DFT results

adsorbed Al(CH3) on the (0001) surface of ruthenium, 1.02 nm² of surface per periodic cell
functional: optB88-vdW//rev-vdW-DF2
remark: not checked against measurements; lies above a mixture of thinner and denser layers in rev-vdW-DF2
adlayer formation energy per adsorbate at 2.9/nm², with bulk Al, gaseous CH4 and gaseous H2 as reference states: -1.25 eV
adlayer formation energy per adsorbate at 3.9/nm², with bulk Al, gaseous CH4 and gaseous H2 as reference states: -1.31 eV

overlayer of N atoms on TiSi(210) (Si termination, b < c < a), 0.97 nm² of surface per periodic cell
functional: rev-vdW-DF2
remark: not checked against measurements; the surface itself rearranges
average formation energy per adsorbate at a coverage of 10.3 nm⁻², relative to gas-phase N2: -1.02 eV

adlayer of acac on Mo(110), 1.75 nm² cell, acac: acetylacetonate
functional: rev-vdW-DF2
remark: not checked against measurements; a forced packing, past saturation
mean formation energy per adsorbate at 3.4 per nm², referenced to CH4(g), H2O(g) and H2(g): 2.92 eV
mean formation energy per adsorbate at 4.0 per nm², referenced to CH4(g), H2O(g) and H2(g): 3.45 eV
mean formation energy per adsorbate at 4.6 per nm², referenced to CH4(g), H2O(g) and H2(g): 3.96 eV

Mo/MoSi2(10-11) (atomic adlayer, Si-terminated hexagonal-phase substrate), 1.07 nm² of surface per periodic cell
functional: r2SCAN+rVV10//rev-vdW-DF2
remark: not checked against measurements; the surface itself rearranges; at best metastable in rev-vdW-DF2; lies above a mixture of thinner and denser layers in rev-vdW-DF2; may be far too high, as forms that rebuild the surface were set aside
adlayer formation energy per adsorbate at 11.2/nm², with bulk Mo as the reference state: 0.80 eV
adlayer formation energy per adsorbate at 13.1/nm², with bulk Mo as the reference state: 0.76 eV

an adlayer of atomic Cl on Al/Sc-terminated Al3Sc(111), 1.16 nm² cell
functional: RPBE//rev-vdW-DF2
remark: not checked against measurements; the surface itself rearranges
average formation energy per adsorbate at a coverage of 11.2 nm⁻², relative to gas-phase Cl2: -1.61 eV

an adlayer of CH3O on Rh(111), 1.01 nm² cell
functional: RPBE//rev-vdW-DF2
remark: at best metastable in rev-vdW-DF2
mean formation energy per adsorbate at 11.9 per nm², referenced to CH4(g), H2O(g) and H2(g): 2.93 eV

OH-covered Ni/Si-terminated NiSi(010) (b < a < c setting), 1.16 nm² of surface per periodic cell
functional: optB88-vdW//rev-vdW-DF2
remark: not checked against measurements; at best metastable in rev-vdW-DF2; lies above a mixture of thinner and denser layers in rev-vdW-DF2
integral formation energy per adsorbate at 7.8 nm⁻², H2O(g)/H2(g) references: -1.28 eV

adsorbed layer of Si atoms on W(110), 1.14 nm² of surface per periodic cell
functional: optB88-vdW//rev-vdW-DF2
integral formation energy per adsorbate at 0.9 nm⁻², SiH4(g)/H2(g) references: -1.16 eV
integral formation energy per adsorbate at 2.6 nm⁻², SiH4(g)/H2(g) references: -1.22 eV
integral formation energy per adsorbate at 5.3 nm⁻², SiH4(g)/H2(g) references: -1.14 eV
integral formation energy per adsorbate at 10.5 nm⁻², SiH4(g)/H2(g) references: -0.96 eV
integral formation energy per adsorbate at 14.1 nm⁻², SiH4(g)/H2(g) references: -0.83 eV
integral formation energy per adsorbate at 16.7 nm⁻², SiH4(g)/H2(g) references: -0.69 eV

an adlayer of SiH on Si-terminated NbSi2(10-12), 1.53 nm² cell
functional: r2SCAN+rVV10//rev-vdW-DF2
remark: not checked against measurements; the surface itself rearranges
integral formation energy per adsorbate at 11.7 nm⁻², SiH4(g)/H2(g) references: -0.31 eV
integral formation energy per adsorbate at 13.7 nm⁻², SiH4(g)/H2(g) references: -0.19 eV
integral formation energy per adsorbate at 14.3 nm⁻², SiH4(g)/H2(g) references: -0.13 eV

adlayer of hfac on Ir(211), 1.82 nm² cell, hfac: hexafluoroacetylacetonate
functional: rev-vdW-DF2
remark: not checked against measurements; a forced packing, past saturation
integral formation energy per adsorbate at 3.3 nm⁻² coverage, vs. H2O(g), CH4(g), HF(g) and H2(g): 8.94 eV
integral formation energy per adsorbate at 3.8 nm⁻² coverage, vs. H2O(g), CH4(g), HF(g) and H2(g): 9.67 eV

an adlayer of atomic N on Al-terminated Al3Ta(110), 1.4 nm² cell
functional: r2SCAN+rVV10//rev-vdW-DF2
remark: not checked against measurements; the surface itself rearranges; at best metastable in rev-vdW-DF2; lies above a mixture of thinner and denser layers in rev-vdW-DF2; may be too high, as it was run without spin; may be far too high, as forms that rebuild the surface were set aside
average formation energy per adsorbate at a coverage of 8.6 nm⁻², relative to gas-phase N2: -0.92 eV
average formation energy per adsorbate at a coverage of 10.8 nm⁻², relative to gas-phase N2: -0.89 eV

layer of surface-bound SiH3 on (131)-oriented C54-TiSi2 with silicon–titanium termination (unit cell with a < b < c), 1.11 nm² of surface per periodic cell
functional: r2SCAN+rVV10//rev-vdW-DF2
remark: not checked against measurements
integral formation energy per adsorbate at 0.9 nm⁻², SiH4(g)/H2(g) references: -1.58 eV
integral formation energy per adsorbate at 1.8 nm⁻², SiH4(g)/H2(g) references: -1.50 eV
integral formation energy per adsorbate at 2.7 nm⁻², SiH4(g)/H2(g) references: -1.42 eV
integral formation energy per adsorbate at 3.6 nm⁻², SiH4(g)/H2(g) references: -1.21 eV
integral formation energy per adsorbate at 4.5 nm⁻², SiH4(g)/H2(g) references: -1.10 eV
integral formation energy per adsorbate at 5.4 nm⁻², SiH4(g)/H2(g) references: -1.04 eV